Q: What does DFT-r2SCAN give for a self-supporting film (orientation (001), thickness 0.57 nm) of tetragonal TaP (space group I41md, No. 109) (4 atomic planes, asymmetric termination (top: Ta), plus 9 ordered F adatoms per nm² on top, 300 K, I ∥ in-plane <100> axis of higher conductance, from atomic-sphere weights)?
A: The share of the ballistic conductance (on the adsorbed F) is 3.4 %, the share of the ballistic conductance (layer 1 from the top, Ta) is 62.9 %, the share of the ballistic conductance (layer 2 from the top, P) is 2.6 %, the share of the ballistic conductance (layer 3 from the top, Ta) is 20.7 % and the share of the ballistic conductance (layer 4 from the top, P) is 10.5 %.

Q: What does DFT-PBEsol give for a self-supporting film (orientation (10-10), thickness 1.7 nm) of hexagonal Co (space group P63/mmc, No. 194) (film of 16 atomic layers, two Co-terminated surfaces cut 0.71 Å above the underlying layer, conduction along [1-210] at 300 K, site-projected using atomic spheres)?
A: The share of the ballistic conductance (layer 1 from the top) is 7.2 %, the share of the ballistic conductance (layer 2 from the top) is 6.3 %, the share of the ballistic conductance (layer 3 from the top) is 6.3 %, the share of the ballistic conductance (layer 4 from the top) is 6.0 %, the share of the ballistic conductance (layer 5 from the top) is 6.2 % and the share of the ballistic conductance (layer 6 from the top) is 6.0 %.

Task: estimate the DFT-r2SCAN result for a self-supporting film (orientation (111), thickness 1.24 nm) of orthorhombic TiSi2 (space group Fddd, No. 70) (cell setting a shortest and c longest, 20 layers thick, Si termination top and bottom with the cut 0.28 Å above the next Si layer, ordered adsorbed Cl at 4.4 nm⁻² on the top side only, 300 K, current flowing along [1-10], decomposed by projecting onto atomic spheres).
Answer: share of the ballistic conductance (layer 18 from the top, Si) 2.4 %, share of the ballistic conductance (layer 19 from the top, Si) 3.0 % and share of the ballistic conductance (layer 20 from the top, Si) 2.4 %

Q: What does DFT-r2SCAN give for a free-standing 2.95 nm thick (001) film of NbAs (space group I41md) (20 atomic layers, unlike faces with the top one Nb-terminated, with 8.3 N atoms/nm² adsorbed in an ordered layer on the top face, 300 K, current along the less conductive in-plane <100> axis, by projection on atomic spheres)?
A: The share of the ballistic conductance (on the adsorbed N) is 5.4 %, the share of the ballistic conductance (layer 1 from the top, Nb) is 9.5 %, the share of the ballistic conductance (layer 2 from the top, As) is 4.1 %, the share of the ballistic conductance (layer 3 from the top, Nb) is 12.8 %, the share of the ballistic conductance (layer 4 from the top, As) is 1.4 % and the share of the ballistic conductance (layer 5 from the top, Nb) is 6.6 %.

Q: What does DFT-r2SCAN give for a self-supporting film (orientation (101), thickness 1.19 nm) of tetragonal MoSi2 (space group I4/mmm, No. 139) (12 atomic layers, Si termination top and bottom, bulk-truncated d12(Si–Mo) = 0.99 Å, ordered F adatoms (7.4 nm⁻²) on the top face only, 300 K, I ∥ [010], site-projected within atomic spheres)?
A: The share of the ballistic conductance (on the adsorbed F) is 0.3 %, the share of the ballistic conductance (layer 1 from the top, Si) is 0.5 %, the share of the ballistic conductance (layer 2 from the top, Mo) is 6.6 %, the share of the ballistic conductance (layer 3 from the top, Si) is 0.4 %, the share of the ballistic conductance (layer 4 from the top, Si) is 0.5 % and the share of the ballistic conductance (layer 5 from the top, Mo) is 8.3 %.

Q: What does DFT-r2SCAN give for a self-supporting film (orientation (110), thickness 4.06 nm) of cubic ScAl (space group Pm-3m, No. 221) (17-layer slab at 300 K, current in the [001] direction, from site projections within atomic spheres)?
A: The share of the ballistic conductance (layer 1 from the top, Al/Sc) is 6.9 %, the share of the ballistic conductance (layer 2 from the top, Al/Sc) is 7.3 %, the share of the ballistic conductance (layer 3 from the top, Al/Sc) is 5.6 %, the share of the ballistic conductance (layer 4 from the top, Al/Sc) is 4.6 %, the share of the ballistic conductance (layer 5 from the top, Al/Sc) is 5.4 % and the share of the ballistic conductance (layer 6 from the top, Al/Sc) is 5.6 %.

Q: What does DFT-r2SCAN give for a self-supporting film (orientation (10-11), thickness 1.13 nm) of hexagonal TaSi2 (space group P6222, No. 180) (29 atomic planes thick, silicon outermost on each side, initially 0.67 Å from the silicon plane beneath, conduction along [1-210] at 300 K, decomposed by atomic-sphere weights)?
A: The share of the ballistic conductance (layer 25 from the top, Ta) is 9.2 %, the share of the ballistic conductance (layer 26 from the top, Si) is 1.8 %, the share of the ballistic conductance (layer 27 from the top, Si) is 2.5 %, the share of the ballistic conductance (layer 28 from the top, Si) is 4.2 % and the share of the ballistic conductance (layer 29 from the top, Si) is 1.6 %.

Q: What does DFT-r2SCAN give for a free-standing 0.76 nm diameter [100] nanowire of Cu3Al (space group Pmmn) (with the a axis shorter than b, 16 atoms per repeat, as Al4Cu12, 300 K, current along the wire, by projection on atomic spheres)?
A: The share of the ballistic conductance (on the undercoordinated atoms) is 89.0 %.

Task: estimate the DFT-r2SCAN result for a free-standing 1.12 nm thick (101) film of CuAl2 (space group I4/mcm) (18 atomic layers, both faces Al-terminated and cut 0.34 Å above the next Cu layer, with 4.3 Cl atoms/nm² adsorbed in an ordered layer on the top face, 300 K, current along [1-1-1], by projection on atomic spheres).
Answer: share of the ballistic conductance (layer 12 from the top, Al) 3.8 %, share of the ballistic conductance (layer 13 from the top, Al) 3.1 %, share of the ballistic conductance (layer 14 from the top, Cu) 9.2 %, share of the ballistic conductance (layer 15 from the top, Al) 3.4 %, share of the ballistic conductance (layer 16 from the top, Al) 3.4 % and share of the ballistic conductance (layer 17 from the top, Cu) 8.4 %

Q: What does DFT-r2SCAN give for a freestanding 1.18-nm-diameter nanowire oriented along the [110] direction of tetragonal Os2Al3 (space group I4/mmm, No. 139) (longitudinal transport at 300 K, one 35-atom Al21Os14 unit per period, from projections onto atom-centered spheres) (remark: partly reconstructed from the ideal cut; magnetic here, unlike the bulk, perhaps spuriously; its moments gain little, and may vanish with more k-points)?
A: The share of the ballistic conductance (on the undercoordinated atoms) is 90.0 %.

Q: What does DFT-r2SCAN give for a self-supporting film (orientation (001), thickness 0.66 nm) of tetragonal Al3Hf (space group I4/mmm, No. 139) (D0_22, 3-layer slab with Al termination on both sides, T = 300 K, transport along [010], atomic-sphere projection)?
A: The share of the ballistic conductance (layer 1 from the top, Al) is 24.8 % and the share of the ballistic conductance (layer 2 from the top, Al/Hf) is 50.3 %.

Q: What does DFT-r2SCAN give for a free-standing 0.73 nm thick (100) film of PtAl (space group P213) (6 atomic layers, both faces Al/Pt-terminated and cut 0.92 Å above the next Al/Pt layer, with 4.2 H atoms/nm² adsorbed in an ordered layer on the top face, 300 K, current along the less conductive in-plane <100> axis, by projection on atomic spheres)?
A: The share of the ballistic conductance (layer 6 from the top, Al/Pt) is 17.8 %.